crystal  symmetry  case  method  remark  surface energy γ [J m⁻²]
BaCa  P4/nmm  (100)-oriented surface, slab thickness = 14.0 Å  HSE06 hybrid DFT  doubtful: it includes the strain energy of another functional's geometry  0.38
Pt5Cu2Ga  Pbam  (100)-oriented surface, slab thickness = 10.7 Å  r2SCAN meta-GGA  -  1.94
Ag2In2Sn  P4/mbm  (101) surface, 9.1 Å film  r2SCAN meta-GGA  -  0.40
Co2Pt  I4/mmm  (110)-oriented surface, slab thickness = 3.7 Å  HSE06 hybrid DFT  doubtful: it includes the strain energy of another functional's geometry  1.64